At the rVV10 level, a sheet of SnGeTe3 [#162] (2L) shows a near-Fermi-level density of states (DOS, window half-width ≈ 0.2 eV) of 0.431 states/eV per atom.
At the SevenNet-0 (machine-learned potential) level, HfZrTiNi4As2P2 [#6] shows an incompressibility of 142 GPa.
According to MACE-MPA-0 (machine-learned potential), Ca3Nb3Ir6Al2Zn [#22] has an atomic volume of 19 Å³ per atom.
At the HSE06+D3(BJ) level, SbAsTe3 [Pnma] shows a computed largest spacing between adjacent energy levels near the Fermi level of 0.652 eV and a computed electronic gap between occupied and empty levels of 0.652 eV.
According to HSE06, HfZr3O8 [#6] has a median photon energy hν for optical transitions of 9.603 eV.
At the r2SCAN level, a neutral vacant germanium site (Va_Ge) (site 2 of 4) in Ge2Si [#5] (24-atom cell, Si-rich growth conditions) shows a formation energy of 2.8 eV.
According to rev-vdW-DF2, a neutral vacant zirconium site (Va_Zr) in ZrTi3C2 [#164] (36 atoms per supercell) has a near-Fermi-level density of states (DOS, window half-width ≈ 0.4 eV) of 0.915 states/eV per atom.
According to LDA, the (100) facet of Cs2SnCl4Br2 [#139] (11.3 Å thin film) has an ionization energy of 6.9 eV.
According to WC, a neutral indium antisite on the antimony site (In_Sb) in InAu2Sb [#187] (32-atom supercell, referenced to the pure elements) (remark: doubtful: it includes the strain energy of another functional's geometry) has a formation energy of -0.5 eV.
At the MACE-MPA-0 (machine-learned potential) level, a lutetium atom occupying an yttrium lattice site (Lu_Y) (site 2 of 2) in CaY2ZrO6 [#146] (1 out of 8) shows a ΔE_sub of -0.3 eV.
At the HSE06 level, SnCd2HgSe4 [#82] shows a calculated density of 5.690 g/cm³, an average nearest-neighbor distance of 2.703 Å, a lattice parameter a of 6.319 Å, a c of 12.57 Å, a Hg–neighbour distance averaged over the 4 closest atoms of 2.698 Å and a Cd–neighbour distance averaged over the 4 closest atoms of 2.676 Å.
According to r2SCAN, the (110) facet of Pt3Ni5 [#123] (5.6 Å thin film) has a specific surface energy of 2.3 J m-2.
At the r2SCAN level, a neutral H interstitial in Lu2Te3 [Fddd] (40-atom cell, Te-rich) (remark: doubtful) shows a formation energy of 1.6 eV.
According to vdW-DF-cx, a neutral Al vacancy in Ba3AlN3 [P63/m] (42-atom cell) has a computed electronic gap between occupied and empty levels of 0.000 eV.
According to HSE06, the (100) facet of RhCo8 [#139] (11.2 Å thin film) has a near-Fermi-level density of states (DOS, window half-width ≈ 0.2 eV) of 0.295 states/eV per atom, a spin polarisation of the electronic states near the Fermi level of -35.13 % and a maximum spin magnetic moment on a single atom of 2.166 μB.
At the PET-MAD-S 1.6 (machine-learned potential) level, Pd6Sn2Si [#189] shows a C44 of 52.68 GPa, a polycrystalline Poisson's ratio ν (Hill average) of 0.373, an isotropic aggregate V_P of 4.251 km/s, an aggregate shear-wave velocity V_S of 1.916 km/s and a Debye temperature from elastic wave velocities of 254.5 K.
According to PBEsol, the (100) facet of Ta3TiC4 [#139] (8.8 Å thin film) has a specific surface energy of 1.8 J m-2.
According to r2SCAN, the (11-20) surface of CaCu2Si [R-3m] (6.1 Å film) has a specific surface energy of 1.3 J m-2.
According to r2SCAN, a neutral vacant indium site (Va_In) (site 4 of 4) in Mg2In9Sn [#123] (24 atoms per supercell) has a near-Fermi-level density of states (DOS, window half-width ≈ 0.4 eV) of 0.425 states/eV per atom.
According to HSE06, the (010) surface of Ba2SrAl2As4 [C2/m] (6.2 Å film) has an ionization energy of 3.3 eV.
According to SevenNet-0 (machine-learned potential), Mg12Zn2In3Ga [#174] has an E_form of -0.1 eV atom⁻¹.
At the PBEsol level, Pt substituting for Pd (site 3 of 4) in Pd20Te7 [R-3] (1 in 20) shows a ΔE_sub of 0.5 eV.
At the r2SCAN level, the (110) facet of V3Rh7 [#12] (14.5 Å thin film) shows an average nearest-neighbor distance of 2.500 Å, a slab thickness between the outermost nuclei of 13.62 Å and a smallest interatomic separation of 2.345 Å.
According to r²SCAN+rVV10, Sr2AgCu3P4 [#21] has a near-Fermi-level density of states (DOS, window half-width ≈ 0.4 eV) of 0.332 states/eV per atom.
According to r2SCAN, Ga substituting for Pt in PtCu3 [P63/mmc] (25% Ga) has a near-Fermi-level density of states (DOS, window half-width ≈ 0.4 eV) of 0.331 states/eV per atom.
According to r2SCAN, a niobium atom occupying a calcium lattice site (Nb_Ca) in infinite-layer CaCuO2 (1 out of 8) has a near-Fermi-level density of states (DOS, window half-width ≈ 0.4 eV) of 0.195 states/eV per atom.
According to r2SCAN, a neutral Hf vacancy (site 2 of 2) in Cu4Hf3Sn4 [I-42m] (33-atom cell, from the pure elements) has a formation energy of 2.9 eV.
According to N12, the (001) facet of LaRuIn4 [#51] (22.2 Å thin film) (remark: doubtful: it includes the strain energy of another functional's geometry) has a specific surface energy of 1.0 J m-2.
According to HSE06, the (11-20) facet of Au3In3Sb [#148] (8.3 Å thin film) (remark: doubtful) has a near-Fermi-level density of states (DOS, window half-width ≈ 0.2 eV) of 0.297 states/eV per atom.
At the r2SCAN level, a neutral vacant sodium site (Va_Na) in Na2CrO4 [#121] (28 atoms per supercell) shows an average outward displacement of the defect's nearest neighbors of 0.541 Å and a largest host-atom relaxation distance of 0.824 Å.
According to r²SCAN+rVV10, BaSrTl4S4 [#10] has a computed E_g of 1.8 eV.
According to PBEsol, Hg substituting for Ga in LaPdGa [P-6m2] (1 in 12) has a near-Fermi-level density of states (DOS, window half-width ≈ 0.4 eV) of 0.739 states/eV per atom.